First-principles data

Q: What does r2SCAN give for an O atom (bonded to 1 In, 1 Ga and 1 Zn; 3.43 Å from the defect) at interstitial H (charge -1; as H on metal; nearest metals Zn at 1.7 Å, Zn at 1.7 Å, Ga at 3.3 Å, Zn at 3.5 Å and In at 3.7 Å) in underdense amorphous InGaZnO4 of density 5.53 g/cm³ (remark: such values missed their lab check; a learned potential made the glass; usually not the lowest form at this charge)?
A: The oxygen-17 quadrupolar coupling C_Q is 4.79 MHz and the η (EFG) is 0.57.